First-principles data

When NaAgAsCl6 [No. 5] is calculated with r2SCAN+SOC (remark: doubtful: the average over energy may be far from the value at the Fermi level itself, and can even change the other way), the DOS near EF (about ±0.2 eV) is 0.555 states/eV per atom.

When magnesium cadmium zinc selenide (Mg3Cd2ZnSe6) [No. 156] is calculated with r2SCAN+D3(BJ)-ATM, the atomic volume is 26 Å³/atom.

When TlAsF6 [No. 166] is calculated with LDA, the calculated electronic band gap is 3.9 eV.

When Hf2Mn3Ga [R-3m] (+1% biaxial strain in the (0001) plane) is calculated with r2SCAN (remark: without LO-TO splitting), the highest-frequency Γ mode without LO–TO splitting is 347 1/cm.